Calculated properties

molybdenum mononitride (P63/mmc), V_Mo^{0} (site 1 of 2), 32 atoms per supercell / r²SCAN / mean density of states in a window of roughly ±0.4 eV centred on EF 0.357 states/eV per atom
Ti3NbCN3 (R3m), O substituting for N (site 2 of 3), 16.7% O / PBEsol / mean density of states in a window of roughly ±0.4 eV centred on EF 0.460 states/eV per atom
CsGaRe2O6 (P4/mmm) / PBE (remark: doubtful) / mean density of states in a window of roughly ±0.4 eV centred on EF 0.508 states/eV per atom
MgCuAg (Imma) / LDA (VWN) / mean density of states in a window of roughly ±0.4 eV centred on EF 0.377 states/eV per atom
Ru3CoNi2Al6 (P-3m1), V_Al^{0} (next to 6 Al, 3 Co, 1 Ni and 4 Ru), 36 atoms per supercell / PBEsol / mean density of states in a window of roughly ±0.4 eV centred on EF 0.371 states/eV per atom
Zr2Rh (I4/mcm), neutral Zr-on-Rh antisite, 24-atom cell / r2SCAN+D3(BJ)+SOC / mean density of states in a window of roughly ±0.4 eV centred on EF 1.171 states/eV per atom
Ta2NbWO6 (Cm) / LDA / mean density of states in a window of roughly ±0.4 eV centred on EF 0.276 states/eV per atom / mixing energy relative to TaNbO3 and TaWO3 in the Cm structure -0.547 meV atom⁻¹
AlB2-type TaB2 (P6/mmm), Nb substituting for Ta, 12.5% Nb / r²SCAN / mean density of states in a window of roughly ±0.4 eV centred on EF 0.299 states/eV per atom
Pt3NiSiGe3 (Pm), Pd_Pt (next to 4 Ge, 4 Pt and 2 Si), 8.33% Pd doping / PBE / mean density of states in a window of roughly ±0.4 eV centred on EF 0.331 states/eV per atom
TaMo3S8 (P-6m2), Cl substituting for S (site 1 of 4), 1 in 24 / r2SCAN+D3(BJ) (remark: doubtful) / mean density of states in a window of roughly ±0.4 eV centred on EF 0.130 states/eV per atom
rutile VO2 (P42/mnm) / LAK / mean density of states in a window of roughly ±0.4 eV centred on EF 0.436 states/eV per atom / spin polarisation in the vicinity of the Fermi level 99.87 % / highest spin magnetic moment among all atomic sites 1.140 μ_B
Hf4N3 (I4/mmm), V_N^{0} (site 2 of 2), 35 atoms per supercell / vdW-DF-cx / mean density of states in a window of roughly ±0.4 eV centred on EF 0.487 states/eV per atom
WTaS3Se (P3m1) / r2SCAN+D3(BJ) / mean density of states in a window of roughly ±0.4 eV centred on EF 0.337 states/eV per atom
TaWMo2Se8 (P-6m2), V_Mo^{0}, 36 atoms per supercell / LDA / mean density of states in a window of roughly ±0.4 eV centred on EF 0.464 states/eV per atom
Zr8C3N5 (P1), C_N^{0} (site 5 of 5), 32 atoms per supercell / PBEsol / mean density of states in a window of roughly ±0.4 eV centred on EF 0.263 states/eV per atom
SnSi3 (Pmma) / LDA / mean density of states in a window of roughly ±0.4 eV centred on EF 0.132 states/eV per atom